Computed values

[Boltzmann equation in r2SCAN+rVV10] Bi₄CuSnIr₇Se₁₁ (R3, #146), temperature: 300: mean lattice thermal conductivity at 300 K by the Boltzmann equation in r2SCAN = 0.75 W/(m K), lattice thermal conductivity in its worst direction at 300 K by the Boltzmann equation in r2SCAN = 0.74 W/(m K), ratio of the best direction's lattice thermal conductivity to the worst's at 300 K by the Boltzmann equation in r2SCAN = 1.03, mean width of the phonons, as a share of their frequency, at 300 K by the Boltzmann equation in r2SCAN = 4.87 %, share of the lattice thermal conductivity that is tunnelling between modes at 300 K by the Boltzmann equation in r2SCAN = 26.05 %
[Boltzmann equation in r2SCAN] ZnAl4ON4 (R3m), temperature: 300, grain: 20: mean lattice thermal conductivity at 300 K by the Boltzmann equation in r2SCAN = 56.68 W/(m K), lattice thermal conductivity in its worst direction at 300 K by the Boltzmann equation in r2SCAN = 19.45 W/(m K), ratio of the best direction's lattice thermal conductivity to the worst's at 300 K by the Boltzmann equation in r2SCAN = 3.87, mean width of the phonons, as a share of their frequency, at 300 K by the Boltzmann equation in r2SCAN = 0.50 %, share of the lattice thermal conductivity that is tunnelling between modes at 300 K by the Boltzmann equation in r2SCAN = 1.00 %, lattice thermal conductivity in r2SCAN at 300 K in grains of 20 nm = 16.1 W/(m K)
[Boltzmann equation in r2SCAN+rVV10] Hg2W3MoSe8 (P-3m1), temperature: 300: mean lattice thermal conductivity at 300 K by the Boltzmann equation in r2SCAN = 7.56 W/(m K), lattice thermal conductivity in its worst direction at 300 K by the Boltzmann equation in r2SCAN = 0.20 W/(m K), ratio of the best direction's lattice thermal conductivity to the worst's at 300 K by the Boltzmann equation in r2SCAN = 56.97, mean width of the phonons, as a share of their frequency, at 300 K by the Boltzmann equation in r2SCAN = 4.80 %, share of the lattice thermal conductivity that is tunnelling between modes at 300 K by the Boltzmann equation in r2SCAN = 3.00 %
[Boltzmann equation in r2SCAN] Li3Zr4Ni4In3Sn (R3m), temperature: 300: mean lattice thermal conductivity at 300 K by the Boltzmann equation in r2SCAN = 7.52 W/(m K), lattice thermal conductivity in its worst direction at 300 K by the Boltzmann equation in r2SCAN = 7.48 W/(m K), ratio of the best direction's lattice thermal conductivity to the worst's at 300 K by the Boltzmann equation in r2SCAN = 1.02, mean width of the phonons, as a share of their frequency, at 300 K by the Boltzmann equation in r2SCAN = 0.49 %, share of the lattice thermal conductivity that is tunnelling between modes at 300 K by the Boltzmann equation in r2SCAN = 2.36 %
[Boltzmann equation in r2SCAN] Pt₂TiO₆ (P4₂/mnm, #136), temperature: 300: mean lattice thermal conductivity at 300 K by the Boltzmann equation in r2SCAN = 28.07 W/(m K), lattice thermal conductivity in its worst direction at 300 K by the Boltzmann equation in r2SCAN = 25.15 W/(m K), ratio of the best direction's lattice thermal conductivity to the worst's at 300 K by the Boltzmann equation in r2SCAN = 1.35, mean width of the phonons, as a share of their frequency, at 300 K by the Boltzmann equation in r2SCAN = 0.80 %, share of the lattice thermal conductivity that is tunnelling between modes at 300 K by the Boltzmann equation in r2SCAN = 1.22 %
[Boltzmann equation in r2SCAN] Sc₂S₃ (discandium trisulfide) (C2/m, #12), temperature: 300: mean lattice thermal conductivity at 300 K by the Boltzmann equation in r2SCAN = 5.11 W/(m K), lattice thermal conductivity in r2SCAN at 300 K in the worst direction = 2.33 W/(m K), ratio of the lattice thermal conductivity in r2SCAN at 300 K in the best direction to that in the worst = 3.5, mean width of the phonons, as a share of their frequency, in r2SCAN at 300 K = 1.3 %, share of the lattice thermal conductivity that is tunnelling between modes at 300 K by the Boltzmann equation in r2SCAN = 6.01 %
[Boltzmann equation in r2SCAN] ZnBe₃₁O₃₂ (P4̄3m, #215), temperature: 300: mean lattice thermal conductivity at 300 K by the Boltzmann equation in r2SCAN = 97.55 W/(m K), lattice thermal conductivity in r2SCAN at 300 K in the worst direction = 97.6 W/(m K), ratio of the best direction's lattice thermal conductivity to the worst's at 300 K by the Boltzmann equation in r2SCAN = 1.00, mean width of the phonons, as a share of their frequency, at 300 K by the Boltzmann equation in r2SCAN = 0.22 %
[Boltzmann equation in r2SCAN+rVV10] GaSi2Se (P-3m1), temperature: 300: mean lattice thermal conductivity at 300 K by the Boltzmann equation in r2SCAN = 24.56 W/(m K), lattice thermal conductivity in its worst direction at 300 K by the Boltzmann equation in r2SCAN = 1.22 W/(m K), ratio of the lattice thermal conductivity in r2SCAN with dispersion forces at 300 K in the best direction to that in the worst = 29.7, mean width of the phonons, as a share of their frequency, in r2SCAN with dispersion forces at 300 K = 0.5 %, share of the lattice thermal conductivity that is tunnelling between modes at 300 K by the Boltzmann equation in r2SCAN = 0.41 %
[Boltzmann equation in r2SCAN] HfNb₃O₆ (R3̄, #148), temperature: 300, grain: 50: mean lattice thermal conductivity at 300 K by the Boltzmann equation in r2SCAN = 13.36 W/(m K), lattice thermal conductivity in its worst direction at 300 K by the Boltzmann equation in r2SCAN = 12.68 W/(m K), ratio of the best direction's lattice thermal conductivity to the worst's at 300 K by the Boltzmann equation in r2SCAN = 1.16, mean width of the phonons, as a share of their frequency, at 300 K by the Boltzmann equation in r2SCAN = 0.91 %, share of the lattice thermal conductivity that is tunnelling between modes at 300 K by the Boltzmann equation in r2SCAN = 1.65 %, mean lattice thermal conductivity in r2SCAN at 300 K in grains of 50 nm = 4.1 W/(m K)
[Boltzmann equation in r2SCAN] delafossite copper aluminum dioxide (R3̄m, #166), temperature: 300, grain: 20: mean lattice thermal conductivity at 300 K by the Boltzmann equation in r2SCAN = 62.09 W/(m K), lattice thermal conductivity in its worst direction at 300 K by the Boltzmann equation in r2SCAN = 56.17 W/(m K), mean width of the phonons, as a share of their frequency, at 300 K by the Boltzmann equation in r2SCAN = 2.01 %, share of the lattice thermal conductivity that is tunnelling between modes at 300 K by the Boltzmann equation in r2SCAN = 0.25 %, mean lattice thermal conductivity in r2SCAN at 300 K in grains of 20 nm = 16.5 W/(m K); vs experiment: thermal conductivity = 3.5 W/(m K) (delafossite, 298 K, bulk material)
[Boltzmann equation in r2SCAN] sillimanite (Al₂SiO₅), temperature: 300: mean lattice thermal conductivity at 300 K by the Boltzmann equation in r2SCAN = 18.57 W/(m K), lattice thermal conductivity in its worst direction at 300 K by the Boltzmann equation in r2SCAN = 13.12 W/(m K), ratio of the best direction's lattice thermal conductivity to the worst's at 300 K by the Boltzmann equation in r2SCAN = 2.17, mean width of the phonons, as a share of their frequency, at 300 K by the Boltzmann equation in r2SCAN = 0.84 %, share of the lattice thermal conductivity that is tunnelling between modes at 300 K by the Boltzmann equation in r2SCAN = 4.09 %; vs experiment: thermal conductivity = 9.1 W/(m K) (sillimanite, dense, approximate)
[Boltzmann equation in r2SCAN] CdSbP (P4₁2₁2, #92), temperature: 300: mean lattice thermal conductivity at 300 K by the Boltzmann equation in r2SCAN = 3.81 W/(m K), lattice thermal conductivity in its worst direction at 300 K by the Boltzmann equation in r2SCAN = 3.73 W/(m K), ratio of the best direction's lattice thermal conductivity to the worst's at 300 K by the Boltzmann equation in r2SCAN = 1.03, mean width of the phonons, as a share of their frequency, at 300 K by the Boltzmann equation in r2SCAN = 1.08 %, share of the lattice thermal conductivity that is tunnelling between modes at 300 K by the Boltzmann equation in r2SCAN = 2.28 %
[Boltzmann equation in r2SCAN+rVV10] cubic cadmium monosulfide (F4̄3m, #216), temperature: 300: mean lattice thermal conductivity at 300 K by the Boltzmann equation in r2SCAN = 12.75 W/(m K), lattice thermal conductivity in its worst direction at 300 K by the Boltzmann equation in r2SCAN = 12.75 W/(m K), ratio of the best direction's lattice thermal conductivity to the worst's at 300 K by the Boltzmann equation in r2SCAN = 1.00, mean width of the phonons, as a share of their frequency, in r2SCAN with dispersion forces at 300 K = 0.9 %, share of the lattice thermal conductivity that is tunnelling between modes at 300 K by the Boltzmann equation in r2SCAN = 0.64 %; vs experiment: CdS (phase not stated): thermal conductivity = 0.16 W/(cm K) (300 K, lattice part)
[Boltzmann equation in r2SCAN] Ba₄ZrAs₄ (P2₁/c, #14), temperature: 300: mean lattice thermal conductivity at 300 K by the Boltzmann equation in r2SCAN = 0.60 W/(m K), lattice thermal conductivity in its worst direction at 300 K by the Boltzmann equation in r2SCAN = 0.55 W/(m K), ratio of the best direction's lattice thermal conductivity to the worst's at 300 K by the Boltzmann equation in r2SCAN = 1.13, mean width of the phonons, as a share of their frequency, in r2SCAN at 300 K = 2.5 %, share of the lattice thermal conductivity that is tunnelling between modes in r2SCAN at 300 K = 31 %
[Boltzmann equation in r2SCAN+rVV10] Mg₃CdSb₈ (C222, #21), temperature: 300: mean lattice thermal conductivity at 300 K by the Boltzmann equation in r2SCAN = 2.18 W/(m K), lattice thermal conductivity in its worst direction at 300 K by the Boltzmann equation in r2SCAN = 1.87 W/(m K), ratio of the best direction's lattice thermal conductivity to the worst's at 300 K by the Boltzmann equation in r2SCAN = 1.50, mean width of the phonons, as a share of their frequency, at 300 K by the Boltzmann equation in r2SCAN = 1.34 %, share of the lattice thermal conductivity that is tunnelling between modes at 300 K by the Boltzmann equation in r2SCAN = 3.08 %
[Boltzmann equation in r2SCAN+rVV10] ZnBeSe₂ (R3m, #160), temperature: 300: mean lattice thermal conductivity at 300 K by the Boltzmann equation in r2SCAN = 23.46 W/(m K), lattice thermal conductivity in r2SCAN with dispersion forces at 300 K in the worst direction = 19.9 W/(m K), ratio of the best direction's lattice thermal conductivity to the worst's at 300 K by the Boltzmann equation in r2SCAN = 1.27, mean width of the phonons, as a share of their frequency, at 300 K by the Boltzmann equation in r2SCAN = 0.60 %, share of the lattice thermal conductivity that is tunnelling between modes at 300 K by the Boltzmann equation in r2SCAN = 0.00 %
[Boltzmann equation in r2SCAN] Cu₃In₃Se₂S₄ (P4̄m2, #115), temperature: 300: mean lattice thermal conductivity at 300 K by the Boltzmann equation in r2SCAN = 7.01 W/(m K), lattice thermal conductivity in its worst direction at 300 K by the Boltzmann equation in r2SCAN = 5.59 W/(m K), ratio of the best direction's lattice thermal conductivity to the worst's at 300 K by the Boltzmann equation in r2SCAN = 1.38, mean width of the phonons, as a share of their frequency, in r2SCAN at 300 K = 2.6 %, share of the lattice thermal conductivity that is tunnelling between modes at 300 K by the Boltzmann equation in r2SCAN = 2.00 %
[Boltzmann equation in r2SCAN] CaZrO₂ (P6₃/mmc, #194), temperature: 300: mean lattice thermal conductivity at 300 K by the Boltzmann equation in r2SCAN = 27.95 W/(m K), lattice thermal conductivity in its worst direction at 300 K by the Boltzmann equation in r2SCAN = 20.38 W/(m K), ratio of the best direction's lattice thermal conductivity to the worst's at 300 K by the Boltzmann equation in r2SCAN = 1.56, mean width of the phonons, as a share of their frequency, at 300 K by the Boltzmann equation in r2SCAN = 0.57 %, share of the lattice thermal conductivity that is tunnelling between modes at 300 K by the Boltzmann equation in r2SCAN = 0.54 %
[Boltzmann equation in r2SCAN] TiAuTl (F4̄3m, #216), temperature: 300: mean lattice thermal conductivity at 300 K by the Boltzmann equation in r2SCAN = 8.29 W/(m K), lattice thermal conductivity in its worst direction at 300 K by the Boltzmann equation in r2SCAN = 8.29 W/(m K), ratio of the best direction's lattice thermal conductivity to the worst's at 300 K by the Boltzmann equation in r2SCAN = 1.00, mean width of the phonons, as a share of their frequency, at 300 K by the Boltzmann equation in r2SCAN = 1.20 %, share of the lattice thermal conductivity that is tunnelling between modes at 300 K by the Boltzmann equation in r2SCAN = 1.00 %
[Boltzmann equation in r2SCAN] Sn₃As₄ (P4̄3m, #215), temperature: 300: mean lattice thermal conductivity at 300 K by the Boltzmann equation in r2SCAN = 9.81 W/(m K), lattice thermal conductivity in its worst direction at 300 K by the Boltzmann equation in r2SCAN = 9.81 W/(m K), ratio of the best direction's lattice thermal conductivity to the worst's at 300 K by the Boltzmann equation in r2SCAN = 1.00, mean width of the phonons, as a share of their frequency, at 300 K by the Boltzmann equation in r2SCAN = 0.46 %, share of the lattice thermal conductivity that is tunnelling between modes at 300 K by the Boltzmann equation in r2SCAN = 0.86 %
[Boltzmann equation in r2SCAN+rVV10] BaCeAs₂ (R3̄m, #166), temperature: 300: mean lattice thermal conductivity at 300 K by the Boltzmann equation in r2SCAN = 8.66 W/(m K), lattice thermal conductivity in its worst direction at 300 K by the Boltzmann equation in r2SCAN = 7.94 W/(m K), ratio of the best direction's lattice thermal conductivity to the worst's at 300 K by the Boltzmann equation in r2SCAN = 1.14, mean width of the phonons, as a share of their frequency, at 300 K by the Boltzmann equation in r2SCAN = 0.66 %, share of the lattice thermal conductivity that is tunnelling between modes at 300 K by the Boltzmann equation in r2SCAN = 0.66 %
[Boltzmann equation in r2SCAN] Ag2CuTaTe4 (P-42m), temperature: 300: mean lattice thermal conductivity at 300 K by the Boltzmann equation in r2SCAN = 2.67 W/(m K), lattice thermal conductivity in its worst direction at 300 K by the Boltzmann equation in r2SCAN = 2.39 W/(m K), ratio of the best direction's lattice thermal conductivity to the worst's at 300 K by the Boltzmann equation in r2SCAN = 1.35, mean width of the phonons, as a share of their frequency, in r2SCAN at 300 K = 2.5 %, share of the lattice thermal conductivity that is tunnelling between modes at 300 K by the Boltzmann equation in r2SCAN = 1.49 %
[Boltzmann equation in r2SCAN+rVV10] NaMgBi (P4/nmm, #129), temperature: 300: mean lattice thermal conductivity at 300 K by the Boltzmann equation in r2SCAN = 2.54 W/(m K), lattice thermal conductivity in its worst direction at 300 K by the Boltzmann equation in r2SCAN = 1.82 W/(m K), ratio of the best direction's lattice thermal conductivity to the worst's at 300 K by the Boltzmann equation in r2SCAN = 1.60, mean width of the phonons, as a share of their frequency, at 300 K by the Boltzmann equation in r2SCAN = 3.74 %, share of the lattice thermal conductivity that is tunnelling between modes at 300 K by the Boltzmann equation in r2SCAN = 2.47 %
[Boltzmann equation in r2SCAN] Dy2O2Se (P-3m1), temperature: 300: mean lattice thermal conductivity at 300 K by the Boltzmann equation in r2SCAN = 15.23 W/(m K), ratio of the best direction's lattice thermal conductivity to the worst's at 300 K by the Boltzmann equation in r2SCAN = 1.65, mean width of the phonons, as a share of their frequency, at 300 K by the Boltzmann equation in r2SCAN = 1.00 %, share of the lattice thermal conductivity that is tunnelling between modes at 300 K by the Boltzmann equation in r2SCAN = 1.00 %
[Boltzmann equation in r2SCAN+rVV10] HgCd₂S₃ (I4̄m2, #119), temperature: 300: mean lattice thermal conductivity at 300 K by the Boltzmann equation in r2SCAN = 1.20 W/(m K), lattice thermal conductivity in its worst direction at 300 K by the Boltzmann equation in r2SCAN = 0.65 W/(m K), ratio of the best direction's lattice thermal conductivity to the worst's at 300 K by the Boltzmann equation in r2SCAN = 2.26, mean width of the phonons, as a share of their frequency, in r2SCAN with dispersion forces at 300 K = 4.2 %, share of the lattice thermal conductivity that is tunnelling between modes at 300 K by the Boltzmann equation in r2SCAN = 9.00 %
[Boltzmann equation in r2SCAN+rVV10] Zn₂PI (Pna2₁, #33), temperature: 300: mean lattice thermal conductivity at 300 K by the Boltzmann equation in r2SCAN = 1.05 W/(m K), lattice thermal conductivity in its worst direction at 300 K by the Boltzmann equation in r2SCAN = 1.00 W/(m K), ratio of the best direction's lattice thermal conductivity to the worst's at 300 K by the Boltzmann equation in r2SCAN = 1.14, mean width of the phonons, as a share of their frequency, in r2SCAN with dispersion forces at 300 K = 3.9 %, share of the lattice thermal conductivity that is tunnelling between modes in r2SCAN with dispersion forces at 300 K = 20 %
[Boltzmann equation in r2SCAN] BePtO₃ (R3̄c, #167), temperature: 300: mean lattice thermal conductivity at 300 K by the Boltzmann equation in r2SCAN = 25.10 W/(m K), lattice thermal conductivity in r2SCAN at 300 K in the worst direction = 23.0 W/(m K), ratio of the best direction's lattice thermal conductivity to the worst's at 300 K by the Boltzmann equation in r2SCAN = 1.27, mean width of the phonons, as a share of their frequency, at 300 K by the Boltzmann equation in r2SCAN = 1.11 %, share of the lattice thermal conductivity that is tunnelling between modes at 300 K by the Boltzmann equation in r2SCAN = 1.48 %
[Boltzmann equation in r2SCAN+D4] TmOCl (R3̄m, #166), temperature: 300: mean lattice thermal conductivity at 300 K by the Boltzmann equation in r2SCAN = 13.08 W/(m K), mean width of the phonons, as a share of their frequency, in r2SCAN with dispersion forces at 300 K = 1.0 %, share of the lattice thermal conductivity that is tunnelling between modes at 300 K by the Boltzmann equation in r2SCAN = 1.00 %
[Boltzmann equation in r2SCAN] LiTiPtIn (F4̄3m, #216), temperature: 300: mean lattice thermal conductivity at 300 K by the Boltzmann equation in r2SCAN = 7.58 W/(m K), lattice thermal conductivity in its worst direction at 300 K by the Boltzmann equation in r2SCAN = 7.58 W/(m K), ratio of the best direction's lattice thermal conductivity to the worst's at 300 K by the Boltzmann equation in r2SCAN = 1.00, mean width of the phonons, as a share of their frequency, at 300 K by the Boltzmann equation in r2SCAN = 0.95 %, share of the lattice thermal conductivity that is tunnelling between modes at 300 K by the Boltzmann equation in r2SCAN = 2.58 %
[Boltzmann equation in r2SCAN] Mg₂BeN₂ (R3̄m, #166), temperature: 300, grain: 20: mean lattice thermal conductivity at 300 K by the Boltzmann equation in r2SCAN = 38.90 W/(m K), lattice thermal conductivity in its worst direction at 300 K by the Boltzmann equation in r2SCAN = 34.14 W/(m K), ratio of the best direction's lattice thermal conductivity to the worst's at 300 K by the Boltzmann equation in r2SCAN = 1.21, mean width of the phonons, as a share of their frequency, at 300 K by the Boltzmann equation in r2SCAN = 0.61 %, share of the lattice thermal conductivity that is tunnelling between modes at 300 K by the Boltzmann equation in r2SCAN = 0.42 %, mean lattice thermal conductivity in r2SCAN at 300 K in grains of 20 nm = 11.5 W/(m K)
[Boltzmann equation in r2SCAN] Tl₂In₄Ga₄Te₁₉ (P4̄, #81), temperature: 300: mean lattice thermal conductivity at 300 K by the Boltzmann equation in r2SCAN = 0.42 W/(m K), mean width of the phonons, as a share of their frequency, at 300 K by the Boltzmann equation in r2SCAN = 4.23 %, share of the lattice thermal conductivity that is tunnelling between modes at 300 K by the Boltzmann equation in r2SCAN = 26.26 %
[Boltzmann equation in r2SCAN+rVV10] Ba₁₁Cd₆Sb₁₂ (C2/m, #12), temperature: 300: mean lattice thermal conductivity at 300 K by the Boltzmann equation in r2SCAN = 0.61 W/(m K), lattice thermal conductivity in its worst direction at 300 K by the Boltzmann equation in r2SCAN = 0.44 W/(m K), ratio of the best direction's lattice thermal conductivity to the worst's at 300 K by the Boltzmann equation in r2SCAN = 2.04, mean width of the phonons, as a share of their frequency, in r2SCAN with dispersion forces at 300 K = 2.9 %